Computed values

We ran hybrid DFT (HSE06) on monoclinic As1 Be2 Ge2 P3 (C2, No. 5) and found that its computed band gap is 1.48 eV. When orthorhombic Sr3P4(100) covered by orthorhombic LaYO3(001), coincidence cell 2 is calculated with r2SCAN+rVV10, the shortest distance across is 1.67 Å and the interface dipole is -1.56 eV. We ran a dielectric-dependent hybrid with spin–orbit coupling on a LaxY1−xScO3 (x = 0.5)/PbSnO3 heterostructure, strained to BaTiO3 (001) and found that its hole barrier from the first layer into the second is -0.394 eV, its computed first layer's gap is 6.32 eV and its computed second layer's gap is 3.18 eV. We ran HSE06 with spin–orbit coupling on an AlxGa1−xSb (x = 0.6875)/InxGa1−xAs (x = 0.5) heterostructure, strained to In0.75Al0.25As (001) and found that its electron barrier from the first layer into the second is -1.04 eV, its hole barrier from the first layer into the second is 0.375 eV, its computed first layer's gap is 1.13 eV and its computed second layer's gap is 0.459 eV. When Pt2Si/InGaAs2(110) is calculated with r2SCAN with HSE06 band edges (remark: this method failed a lab check: a barrier's change between two contacts on one III–V crystal; this method failed a lab check: a barrier's change between two nitrides or other such compounds on Si or Ge), the electron barrier is -0.0678 eV and the hole barrier is 0.587 eV. We ran r2SCAN+rVV10 on 1:2 ordered perovskite Ba3MgNb2O9(10-12) covered by fcc Rh(100), coincidence cell 2 and found that its shortest distance across is 2.00 Å and its interface dipole is 1.39 eV. We ran r2SCAN+rVV10 with HSE06 band edges on fcc Ag(111)/hexagonal BN(0001) (remark: this method failed a lab check: a barrier's change between two metals on one substrate) and found that its electron barrier is 2.54 eV and its hole barrier is 2.98 eV. When trigonal SiO2(10-11) covered by ε-ZnO2H2(001), coincidence cell 2 is calculated with r2SCAN+rVV10, the shortest distance across is 1.62 Å. When an AlAs/InxAl1−xAs (x = 0.8125) heterostructure, strained to In0.9375Al0.0625P (001) is calculated with HSE06 with spin–orbit coupling, the electron barrier from the first layer into the second is -0.520 eV, the hole barrier from the first layer into the second is -0.403 eV, the computed first layer's gap is 1.68 eV and the computed second layer's gap is 0.757 eV. When the Zr3Bi/Al2O3 interface is calculated with DFT (r2SCAN) (remark: a learned potential made the glass), the work function of the parted electrode is 3.61 eV and the unrelaxed work of separation is 1.29 J/m². We ran a dielectric-dependent hybrid with spin–orbit coupling on a KxNa1−xTaO3 (x = 0.5)/SrTiO3 heterostructure, strained to Ba0.5Ca0.5TiO3 (001) and found that its hole barrier from the first layer into the second is -0.494 eV, its computed first layer's gap is 4.01 eV and its computed second layer's gap is 3.45 eV. When the monoclinic AlGa3N4(010) [wurtzite (11-20)]/orthorhombic Ta3N5(110) heterointerface is calculated with r2SCAN+rVV10 with HSE06 band edges, the valence offset (film less substrate) is -0.0728 eV and the conduction offset (film less substrate) is 1.42 eV. We ran r2SCAN+rVV10 on P63/mmc Ti3Al(0001) on Fm-3m GeTe(100) and found that its shortest distance across is 2.66 Å and its interface dipole is -0.218 eV. We ran r2SCAN+rVV10 with HSE06 band edges on I41/amd HfSiO4(101) on F-43m GaAs(110) and found that its valence offset (film less substrate) is -2.61 eV and its conduction offset (film less substrate) is 3.37 eV. We ran r2SCAN with HSE06 band edges on Hf2Si on Ge(001) and found that its electron barrier is 0.381 eV and its hole barrier is 0.272 eV. We ran r2SCAN+rVV10 on cubic CdS(110) covered by TiSi2(001) (Fddd) and found that its shortest distance across is 2.30 Å and its interface dipole is -1.10 eV. When spinel MgSc2S4(100) covered by orthorhombic AlGaN2(100) [wurtzite (11-20)] is calculated with r2SCAN+rVV10, the work of separation is 1.02 J/m², the shortest distance across is 2.03 Å and the interface dipole is -0.583 eV. We ran r2SCAN+rVV10 on trigonal CaMg2As2(0001) covered by cubic SrHg(111) and found that its shortest distance across is 2.80 Å and its interface dipole is -0.0420 eV. When the (010) facet of orthorhombic InGa2N3 (indium gallium nitride) (Cmc2_1, No. 36) is calculated with r2SCAN+rVV10, the surface energy is 1.90 J/m2. When the orthorhombic CsS(101)/cubic LiBr(100) heterointerface is calculated with r2SCAN+rVV10 with HSE06 band edges, the valence offset (film less substrate) is 1.81 eV and the conduction offset (film less substrate) is -1.62 eV. When CdBr2 on antimonene is calculated with r2SCAN+rVV10 with HSE06 band edges, the electron barrier from the lower sheet into the upper is -0.0998 eV. When Hf0.7Sc0.3O1.85 deposited on GaN is calculated with r2SCAN with hybrid band edges (remark: a learned potential made the glass; this method failed a lab check: barrier for electrons), the electron barrier is 1.94 eV. When the In3Ti/Al2O3 interface is calculated with DFT (r2SCAN) (remark: a learned potential made the glass), the work function of the parted electrode is 4.06 eV and the unrelaxed work of separation is 0.603 J/m². When cubic AlAs(110) covered by cubic ScN(100) is calculated with r2SCAN+rVV10, the work of separation is 0.718 J/m², the shortest distance across is 1.96 Å and the interface dipole is -1.87 eV. We ran DFT (r2SCAN) on luzonite Ga3AlAs4 and found that its volume is 22.8 Å³/atom. We ran r2SCAN+rVV10 with HSE06 band edges on F-43m GaSb(110) on Fd-3m MgSc2S4(110) and found that its valence offset (film less substrate) is 1.74 eV and its conduction offset (film less substrate) is -0.251 eV. We ran r2SCAN+rVV10 on ferroelectric orthorhombic ZrO2(110) covered by α-Zn2SiO4(11-20) and found that its work of separation is 1.67 J/m², its shortest distance across is 1.99 Å and its interface dipole is 1.92 eV. When tetragonal PrOI(001) covered by tetragonal MoO2(100) is calculated with r2SCAN+rVV10, the shortest distance across is 3.27 Å and the interface dipole is 0.102 eV. When α-Ga(001)/cubic GaAs(110) is calculated with r2SCAN+rVV10 with HSE06 band edges (remark: this method failed a lab check: a barrier's change between two metals on one substrate), the electron barrier is 0.883 eV and the hole barrier is 0.423 eV. Experiment gives Ga on GaAs a Schottky barrier for electrons of 1.05 eV (film, (100) face, n-type, MBE As-rich surface, thick Ga layer) and a Schottky barrier for holes of 0.56 eV (single crystal, (110) face, in situ cleaved, p-type, UPS). When Ge/GaAs0.625P0.25Sb0.125 on MgS(110) is calculated with HSE06 with spin–orbit coupling (remark: this method failed a lab check: barrier for electrons), the electron barrier from the first layer into the second is 0.129 eV. When 4H SiC(11-20) covered by fcc Ag(111), coincidence cell 2 is calculated with r2SCAN+rVV10 (remark: this method failed a lab check: work of separation), the work of separation is 1.83 J/m². When the rhombohedral LaAlO3(10-14)/tetragonal CuGaS2(110) heterointerface, coincidence cell 2 is calculated with r2SCAN+rVV10 with HSE06 band edges, the valence offset (film less substrate) is -2.77 eV and the conduction offset (film less substrate) is 0.292 eV.